Calculated properties

RPBE predicts that LiTaO3 in R3c (structure type LiNbO3, shear plane (0001), shear direction [1-100], other σij = 0) has a true (Cauchy) shear stress when sheared by 14% of 3.74 GPa.